First-principles data

β-ZrF4(100) surface, reaction Zr* + 4 F* + 3 Zn(C2H5)2(g) → Zr vacancy + ZrF(C2H5)3(g) + 3 ZnF(C2H5)(g) at a top Zr atom (originally bonded to 6 F), 1.54 nm² cell; r²SCAN+rVV10 (remark: this method missed its lab check on which materials etch); total reaction energy per atom removed 7.09 eV
bare bixbyite In2O3(111), reaction In* + 3 HCl(g) + TMEDA(g) → In vacancy holding 3 H + InCl3(TMEDA)(g) (TMEDA = tetramethylethylenediamine) at a top In atom (originally bonded to 5 O), 1.78 nm² cell; rev-vdW-DF2//r²SCAN+rVV10 (remark: not checked against measurements; the last uptake includes an O atom's return to its site); total reaction energy per atom removed -3.02 eV
amorphous-state HfOF2, reaction Hf* + 4 F* + 2 HBr(g) → Hf vacancy + HfF2Br2(g) + 2 HF(g) at a top Hf atom (originally bonded to 6 F), 1.39 nm² cell; ωB97M-V//r²SCAN+rVV10 (remark: r2SCAN+rVV10 missed its lab check on which materials etch; one site of one small amorphous model); total reaction energy per atom removed 3.43 eV
GaF3(01-12) at its fivefold site, reaction Ga* + 3 F* + 2 pyridine(g) → Ga vacancy + GaF3(py)2(g) (py = pyridine) at a top Ga atom (originally bonded to 5 F), 2.01 nm² cell; HSE06-D3(BJ)//r²SCAN+rVV10 (remark: not checked against measurements); total reaction energy per atom removed 1.65 eV
amorphous AlOF, reaction Al* + 3 F* + SiI4(g) → Al vacancy + AlF2I(g) + SiFI3(g) at a top Al atom (originally bonded to 4 F and 2 O), in a rebuilt form of the surface, 1.39 nm² cell; rev-vdW-DF2//r²SCAN+rVV10 (remark: r2SCAN+rVV10 missed its lab check on which materials etch; one site of one small amorphous model); total reaction energy per atom removed 4.51 eV
β-ZrF4(100) surface, reaction Zr* + 4 F* + Ga(NMe2)3(g) → Zr vacancy + ZrF3(NMe2)(g) + GaF(NMe2)2(g) at a top Zr atom (originally bonded to 6 F), 1.54 nm² cell; HSE06-D3(BJ)//r²SCAN+rVV10 (remark: r2SCAN+rVV10 missed its lab check on which materials etch); total reaction energy per atom removed 3.48 eV
(001)-oriented SnF4 surface, reaction Sn* + 4 F* + HCl(g) → Sn vacancy + SnF3Cl(g) + HF(g) at a top Sn atom (originally bonded to 6 F), 1.65 nm² cell; HSE06-D3(BJ)//r²SCAN+rVV10 (remark: r2SCAN+rVV10 missed its lab check on which materials etch); total reaction energy per atom removed 3.55 eV
ZnF2(110) with one added ZnF2 unit, reaction Zn* + 2 F* + Al(CH3)3(g) → ZnF(CH3)(g) + AlF(CH3)2(g) at the added Zn atom (originally bonded to 5 F), 1.65 nm² cell; ωB97M-V//r²SCAN+rVV10 (remark: r2SCAN+rVV10 missed its lab check on which materials etch); total reaction energy per atom removed 0.88 eV
bare β-Ga2O3(010), reaction Ga* + 3 HCl(g) + TMEDA(g) → Ga vacancy holding 3 H + GaCl3(TMEDA)(g) (TMEDA = tetramethylethylenediamine) at a top Ga atom (originally bonded to 3 O), 1.37 nm² cell; r²SCAN+rVV10 (remark: not checked against measurements; the surface is metastable, as it has a lower form); total reaction energy per atom removed -5.62 eV
Cl-covered monoclinic HfO2(-111), 9.2 Cl atoms/nm², reaction Hf* + 4 Cl* + 2 CH4(g) → Hf vacancy + HfCl2(CH3)2(g) + 2 HCl(g) at a top Hf atom (originally bonded to 4 O and 3 Cl), 1.31 nm² cell; HSE06-D3(BJ)//r²SCAN+rVV10 (remark: r2SCAN+rVV10 missed its lab check on which materials etch; includes the strain of a crowded layer; may include a rearrangement of the surface); total reaction energy per atom removed 6.08 eV
CoCl2 in its bulk form (space group R-3m), etch reaction CoCl2(s) + CH3CN(g) → CoCl2(CH3CN)(g); ωB97M-V//r²SCAN+rVV10 (remark: only r2SCAN+rVV10 has a lab check's verdict); total reaction energy per atom removed 1.54 eV
α-AlF3(01-12), five-coordinated site, reaction Al* + 3 F* + 2 H(Me2amd)(g) → Al vacancy + AlF(Me2amd)2(g) + 2 HF(g) (Me2amd = N,N'-dimethylacetamidinate) at a top Al atom (originally bonded to 5 F), 1.92 nm² cell; HSE06-D3(BJ)//r²SCAN+rVV10 (remark: r2SCAN+rVV10 missed its lab check on which materials etch); total reaction energy per atom removed 5.30 eV
(010)-oriented YF3 surface, reaction Y* + 3 F* + 2 NH3(g) → Y vacancy + YF3(NH3)2(g) at a top Y atom (originally bonded to 8 F), 1.66 nm² cell; HSE06-D3(BJ)//r²SCAN+rVV10 (remark: not checked against measurements); total reaction energy per atom removed 3.61 eV
amorphous Al2O3 with 7.2 F per nm², reaction Al* + 3 F* + Si(CH3)3(OCH3)(g) → Al vacancy + AlF2(OCH3)(g) + SiF(CH3)3(g) at a top Al atom (originally bonded to 2 O and 2 F), 1.11 nm² cell; HSE06-D3(BJ)//r²SCAN+rVV10 (remark: r2SCAN+rVV10 missed its lab check on which materials etch; one patch of a glass that a learned potential made; the surface is metastable, as it has a lower form); total reaction energy per atom removed 3.16 eV
amorphous HfF4, reaction Hf* + 4 F* + 2 CH4(g) → Hf vacancy + HfF2(CH3)2(g) + 2 HF(g) at a top Hf atom (originally bonded to 6 F), 1.39 nm² cell; rev-vdW-DF2//r²SCAN+rVV10 (remark: r2SCAN+rVV10 missed its lab check on which materials etch; one site of one small amorphous model); total reaction energy per atom removed 6.80 eV
(0001)-oriented LaF3 surface, reaction La* + 3 F* + Si(CH3)3(OCH3)(g) → La vacancy + LaF2(OCH3)(g) + SiF(CH3)3(g) at a top La atom (originally bonded to 9 F), 1.33 nm² cell; HSE06-D3(BJ)//r²SCAN+rVV10 (remark: r2SCAN+rVV10 missed its lab check on which materials etch); total reaction energy per atom removed 5.96 eV
ScF3(100) at its sixfold site, reaction Sc* + 3 F* + SiCl4(g) → Sc vacancy + ScF2Cl(g) + SiFCl3(g) at a top Sc atom (originally bonded to 6 F), 1.62 nm² cell; HSE06-D3(BJ)//r²SCAN+rVV10 (remark: r2SCAN+rVV10 missed its lab check on which materials etch; includes a rearrangement of the surface; the vacancy's form may be peculiar to r2SCAN+rVV10); total reaction energy per atom removed 4.69 eV
crystalline Cu (space group Fm-3m), etch reaction Cu(s) + HCl(g) + PMe3(g) → CuCl(PMe3)(g) + 0.5 H2(g); rev-vdW-DF2//r²SCAN+rVV10 (remark: only r2SCAN+rVV10 has a lab check's verdict); total reaction energy per atom removed -0.32 eV
crystalline Rh (space group Fm-3m), etch reaction Rh(s) + 2 HCOOH(g) → Rh(HCOO)2(g) + H2(g); RPBE//r²SCAN+rVV10 (remark: only r2SCAN+rVV10 has a lab check's verdict); total reaction energy per atom removed 2.78 eV
bulk MgCl2 (space group R-3m), etch reaction MgCl2(s) + H(Me2amd)(g) → MgCl(Me2amd)(g) + HCl(g) (Me2amd = N,N'-dimethylacetamidinate); r²SCAN+rVV10; total reaction energy per atom removed 2.80 eV
BaF2(111), reaction Ba* + 2 F* + 2 PEt3(g) → Ba vacancy + BaF2(PEt3)2(g) at a top Ba atom (originally bonded to 7 F), 1.48 nm² cell; RPBE//r²SCAN+rVV10 (remark: not checked against measurements); total reaction energy per atom removed 3.81 eV
bulk LaCl3 (space group P63/m), etch reaction LaCl3(s) + CH4(g) → LaCl2(CH3)(g) + HCl(g); rev-vdW-DF2//r²SCAN+rVV10 (remark: only r2SCAN+rVV10 has a lab check's verdict); total reaction energy per atom removed 5.85 eV
fluorinated anatase TiO2(101) (10.3 F nm⁻²), reaction Ti* + 4 F* + 2 Hhfac(g) → Ti vacancy + TiF2(hfac)2(g) + 2 HF(g) at a top Ti atom (originally bonded to 4 O and 2 F), 1.16 nm² cell; rev-vdW-DF2//r²SCAN+rVV10 (remark: r2SCAN+rVV10 missed its lab check on which materials etch); total reaction energy per atom removed 3.02 eV
fluorinated (10-10)-oriented wurtzite ZnO, fluorine areal density 11.9×10¹⁴ cm⁻², reaction Zn* + 2 F* + HNMe2(g) → Zn vacancy + ZnF(NMe2)(g) + HF(g) at a top Zn atom (originally bonded to 4 F and 1 O), 1.34 nm² cell; RPBE//r²SCAN+rVV10 (remark: r2SCAN+rVV10 missed its lab check on which materials etch; the surface is metastable, as it has a lower form); total reaction energy per atom removed 2.02 eV